* SnGe in C2/m, +1.5% biaxial strain in the (010) plane: PET-OMat-S (machine-learned potential) ΔE vs. the undeformed cell 3.213 meV per atom, average in-plane stress (tensile positive) 1.358 GPa
* ZnHgSSe in Pmm2, (001) biaxial strain, ε∥ = +3%, ε⊥ = 0: revPBE ΔE vs. the undeformed cell 13.84 meV per atom, average in-plane stress (tensile positive) 2.735 GPa
* PtAu in R-3m, (0001) biaxial strain, ε = +0.8%: PET-OMAD-S (machine-learned potential) ΔE vs. the undeformed cell 1.698 meV per atom, average in-plane stress (tensile positive) 2.032 GPa
* Y2InGa3N6 in P31m, (0001) biaxial strain, ε = -3%: PET-MAD-S 1.6 (machine-learned potential) ΔE vs. the undeformed cell 18.15 meV per atom, average in-plane stress (tensile positive) -7.152 GPa
* SrCaZrTiO6 in P4/n, uniaxial [110] strain of +2.4%, laterally clamped: PBE ΔE vs. the undeformed cell 5.622 meV per atom, uniaxial normal stress (compression negative) 6.019 GPa
* TiTa2Si6 in C222, +0.8% uniaxial strain along [100]: PET-MAD-S 1.6 (machine-learned potential) ΔE vs. the undeformed cell 0.769 meV per atom, uniaxial normal stress (compression negative) 2.260 GPa
* Ba2HfPbO6 in P4/mmm, (001) biaxial strain, ε = +1%: PBE ΔE vs. the undeformed cell 2.671 meV per atom, average in-plane stress (tensile positive) 2.677 GPa
* Nb4AsP3 in Pmm2, +1% biaxial strain in the (001) plane: PET-OMat-S (machine-learned potential) ΔE vs. the undeformed cell 3.691 meV per atom, average in-plane stress (tensile positive) 3.359 GPa